DFT results

Q: What does DFT (LDA) give for O4SiTi in #65?
A: The hole mass (harmonic mean over directions) is 1.769 m_e.

Q: What does DFT-PBEsol give for CuF4Na2 in #14 (-1.5% biaxial strain in the (100) plane) (remark: doubtful)?
A: The hole mass (harmonic mean over directions) is 6.589 m_e.